{"formula": "the bcc Mo(110) / Y-terminated C15 Al2Y(111) junction", "case": "listed from the bottom up, matched at 23:6 surface cells, strained by up to 1.5%, each crystal's close-packed rows turned from the last one's by 9°", "xc": "r²SCAN", "remark": "an idealized interface", "net Bader charge per unit area of the lower Mo [e/nm²]": -4.2, "Bader-partitioned net charge per unit area of the upper Al2Y [e/nm²]": 4.2}
{"formula": "the bcc Mo(110) / Rh2Si-terminated MnP-type RhSi(101) junction", "case": "listed from the bottom up, matched at 8:2 surface cells, strained by up to 2.7%, each crystal's close-packed rows turned from the last one's by 4°", "xc": "r²SCAN", "remark": "an idealized interface", "net Bader charge per unit area of the lower Mo [e/nm²]": 3.1, "Bader-partitioned net charge per unit area of the upper RhSi [e/nm²]": -3.1}
{"formula": "bcc Mo(110) / 7 atomic planes of Ta-terminated WC-type TaN(0001) / bcc Mo(110) junction", "case": "listed from the bottom up, matched at 15:14:15 surface cells, strained by up to 0.9%, close-packed rows parallel", "xc": "r²SCAN", "remark": "an idealized interface", "net Bader charge per unit area of the lower Mo [e/nm²]": -2.0, "net charge per unit area of the TaN from Bader analysis [e/nm²]": 3.9, "Bader charge transfer per unit area, top Mo (positive when this Mo donates electrons) [e/nm²]": -2.0}
{"formula": "the bcc Mo(110) / 3 atomic planes of N-terminated rock-salt TiN(111) / bcc Mo(110) junction", "case": "listed from the bottom up, matched at 10:9:10 surface cells, strained by up to 0.9%, close-packed rows parallel", "xc": "r²SCAN", "remark": "an idealized interface", "net Bader charge per unit area of the lower Mo [e/nm²]": 9.5, "net charge per unit area of the TiN from Bader analysis [e/nm²]": -19.1, "Bader charge transfer per unit area, top Mo (positive when this Mo donates electrons) [e/nm²]": 9.5}
{"formula": "bcc Mo(110) / 9 atomic planes of O-terminated monoclinic MoO2(010) / bcc Mo(110) junction", "case": "listed from the bottom up, matched at 12:3:12 surface cells, strained by up to 2.8%, each crystal's close-packed rows turned from the last one's by 12° then 12°", "xc": "r²SCAN", "remark": "an idealized interface; a layer is distorted or partly rebuilt; a lower structure may exist", "net Bader charge per unit area of the lower Mo [e/nm²]": 5.2, "net charge per unit area of the MoO2 from Bader analysis [e/nm²]": -10.3, "Bader charge transfer per unit area, top Mo (positive when this Mo donates electrons) [e/nm²]": 5.2}
{"formula": "bcc Mo(110) / about 10 Å of melt-quenched TaN / fcc Cu(111) junction", "case": "the lowest in energy of 3 small samples, listed from the bottom up, matched at 11:14 surface cells, strained by up to 1.7%, each crystal's close-packed rows turned from the last one's by 4°", "xc": "r²SCAN", "remark": "a learned potential made the glass", "net Bader charge per unit area of the lower Mo [e/nm²]": 2.8, "net charge per unit area of the TaN from Bader analysis [e/nm²]": 0.0, "Bader charge transfer per unit area, top Cu (positive when this Cu donates electrons) [e/nm²]": -2.9}